DFT results

Formula  Method  Cell length a [Å]  Density [g cm⁻³]  Average nearest-neighbor distance ⟨d_NN⟩ [Å]  Mean nearest-neighbour (NN) distance of zinc for a coordination number of 6 [Å]  expt.
rock-salt zinc selenide  r2SCAN  5.317  6.378  2.659  2.659  ZnSe (cubic, F-43m): density = 5.266 g/cm³ (300 K)